First-principles data

1. indium zinc oxide (amorphous, 1 In per 5 Zn), Zn atom (bonded to 5 O; 2.59 Å from the defect) at interstitial H (charge -1; as a hydroxyl; nearest metals Zn at 2.4 Å, Zn at 2.4 Å, Zn at 2.4 Å, Zn at 2.6 Å and Zn at 2.7 Å): r2SCAN (remark: not checked against measurements; a learned potential made the glass; metals trap two of the electrons, and in HSE06 such forms are almost never as stable as charge +1; includes a lasting rearrangement of the glass; without the cell's charged background, about 0.2 eV higher per unit of positive charge; with the core hole its sign may differ) Zn 1s binding energy shift in the initial-state approximation, relative to the Zn mean in the pristine film -0.09 eV, Zn 1s binding energy shift in the initial-state approximation, relative to the same atom without the defect -0.10 eV
2. SiH3N(CH3)2 adsorbed on Si-terminated TaSi2(10-12) precovered with 7.9 Cl per nm², slab area 1.53 × 10⁻¹⁴ cm² per cell: rev-vdW-DF2 (remark: this method missed its lab check on clean surfaces; the surface itself rearranges; the layer rearranges into a higher form than its reference, and a lower one may exist; an adsorbed state may be short-lived; it may split as it lands; the layer has a lower arrangement that the search missed; may include a further rebuilding of the surface) binding energy to the surface (negative if bound) -0.66 eV, adsorption energy difference from the bare surface (positive if weaker) 0.99 eV
3. clean Mo(110), band of the rock of CH3 bonded to N (mixed with the antisymmetric N-C stretch of CH3 bonded to N; the 4th highest in wavenumber of 4 such; one mode per cell) at the reacting site before the step NMe2* → NMe* + CH3* (earlier: NMe2 is adsorbed alone), computational cell 1.1 nm² in area: rev-vdW-DF2 (remark: not checked against measurements) IR intensity per cell with the field normal to the surface 0.0 km/mol
4. diamond cubic Si (Fd-3m), Pt on Si's site next to interstitial Li, charge +1, atom: Li with 9 Si at 2.44 to 2.73 Å and 1 Pt at 2.55 Å, part of the defect: HSE06 ΔSCF on r2SCAN geometries (remark: such values missed their lab check, which had only other elements; the ground state's spin is unsure; one k-point can split like atoms by about 0.3 eV) ΔEB(Li 1s) relative to Li_i (q = +1) -0.69 eV
5. conversion of the ring species cyclo[CH(CH2CH3)CH2CH2CH2CH2]* to cyclo[C(CH2CH3)CH2CH2CH2CH2]* with release of H* onto Al/Ru-terminated RuAl(110): optB88-vdW//rev-vdW-DF2 (remark: the same calculation in rev-vdW-DF2 missed its lab check) reaction barrier measured from the adsorbed reactant 1.07 eV, apparent activation barrier, referenced to the gas-phase reactant -0.02 eV
6. one Hf atom on suspended single-layer h-BN with a 21.8° tilt GB made of 5-7 rings, N-N bonded: rev-vdW-DF2 on r2SCAN+rVV10 geometries (remark: the same calculation in r2SCAN+rVV10 missed its lab check; the highest hop lies on one face, not in the crossing) transition-state energy relative to the isolated atom, for passage through the sheet -0.56 eV, energy relative to an adatom on the pristine sheet at the transition state for passing through 0.21 eV
7. bare monoclinic HfO2(-111), reaction TiCl4 → TiCl3* + Cl* (dissociative adsorption), simulation box cross-sectional area: 1.31 nm2: r2SCAN+rVV10 change in the supercell dipole normal to the surface (positive outward), products adsorbed vs. before the step -0.41 e Å
8. the transition state for diffusion of S into the Si/Ti-terminated C54-TiSi2(131) surface, axes a < b < c, 1.4 S atoms/nm², between its most stable site on the surface and that 2.15 to 4.3 Å deep: rev-vdW-DF2 (remark: the saddle leads to a state with a displaced host atom) maximal displacement magnitude among host atoms 1.97 angstrom, host-lattice distortion energy E_dist 4.38 eV
9. otherwise H-covered diamond(110), reaction CH3* → CH2* + H* (decomposition of an adsorbed fragment; the group's H moves to a surface C atom that is bonded to its site) at two bonded surface atoms (C-CH3 and bare C), 1.07 nm² cell: r2SCAN+rVV10 change in outward dipole moment per cell from the initial surface to the transition state -0.03 e Å, change in the supercell dipole normal to the surface (positive outward), products adsorbed vs. before the step 0.01 e Å
10. Ge(111) terminated with 1 ML H (one per top Ge atom) and carrying an extra 9.6 H/nm², removal of one surface atom as GeH3(g), periodic surface cell, 1.25 nm² in area: RPBE//r2SCAN+rVV10 (remark: not checked against measurements; a rebuilt layer, which a real surface needn't reach; an upper bound) removal energy at the easiest site found, with any ligands taken from the surface 2.34 eV
11. N2H4* → NH2NH* + H* on EtCp-precovered Ru(10-15) (1.8 EtCp/nm²), slab area 1.69 × 10⁻¹⁴ cm² per cell: r2SCAN+rVV10//rev-vdW-DF2 (remark: not checked against measurements) reaction energy relative to isolated adsorbed species, without coadsorbate interactions -1.12 eV
12. gaseous SnO(OH), name: hydroxooxotin: G0W0@ωB97X-D3(BJ)//ωB97X-D3(BJ) (remark: not checked against measurements) binding energy of occupied level 1, counted from the highest, with levels of like energy grouped 10.3 eV, binding energy of occupied level 2, counted from the highest, with levels of like energy grouped 10.5 eV, binding energy of occupied level 3, counted from the highest, with levels of like energy grouped 11.1 eV, binding energy of occupied level 4, counted from the highest, with levels of like energy grouped 11.7 eV, binding energy of occupied level 5, counted from the highest, with levels of like energy grouped 12.0 eV, binding energy of occupied level 6, counted from the highest, with levels of like energy grouped 12.1 eV
13. BP (F-43m), Zr replacing B at the coherent twin interface with (111) twin plane, rotation twin, q = +1: PBEsol on rescaled r2SCAN geometries (VASP) (remark: not checked against measurements; uncertain by about 0.005 eV from the potential step across the fault) dopant segregation energy at the site closest to the fault plane, taken from the side of the polar fault with the lower dopant energy, negative values meaning segregation is favored 0.275 eV, dopant segregation energy at the most favorable site near the fault, taken from the side of the polar fault with the lower dopant energy, negative values meaning segregation is favored -0.050 eV
14. cubic Y2O3 (Ia-3), Au migration by the interstitial mechanism, path: the lowest for long-range travel, charge +1: HSE06 (remark: not checked against measurements) lowest eigenvalue of the saddle-point elastic dipole tensor relative to the orientation-averaged ground state (positive for lattice expansion) -5.7 eV, ΔP2 (ΔP1 ≤ ΔP2 ≤ ΔP3), principal values of the saddle-point elastic dipole minus the orientation-averaged ground-state dipole, positive = expansive -0.2 eV, max. principal value of the migration dipole tensor, transition state minus orientational average of the ground state (> 0 for expansion) 1.0 eV
15. (2×2)-O_fcc/Ir(111) at θ_O = 0.25, Co atom (in C3CoNO4; bonded to N, 2 C and O, and to Ir of the surface) of reacted Co(CO)3(NO) (split into C2CoNO3 (on Ir) and CO (on Ir and O)), adsorbed at an areal density of 0.98/nm²: r2SCAN+rVV10 (remark: other products may be lower) Co–N bond length 1.76 angstrom, smallest bonded Co–C distance 1.77 angstrom, longest Co–C bond length 1.98 angstrom, Co–O bond length 1.91 angstrom, distance from adsorbate Co to the bonded surface Ir atom 2.84 angstrom, vertical position with respect to the top non-H surface atom prior to adsorption 1.2 angstrom
16. gaseous Cu(acac)(NMe3), name: (acetylacetonato)(trimethylamine)copper: binary-encounter-Bethe (BEB) theory on Hartree-Fock orbitals with an ωB97M-V threshold (remark: not checked against measurements; its ionization threshold is unsure) 50 eV total electron ionisation (EI) cross-section 24.2 Å², 70 eV total electron ionisation (EI) cross-section 26.7 Å², 100 eV total electron ionisation (EI) cross-section 27.0 Å², 200 eV total electron ionisation (EI) cross-section 22.9 Å², 500 eV total electron ionisation (EI) cross-section 14.4 Å², 1000 eV total electron ionisation (EI) cross-section 9.00 Å²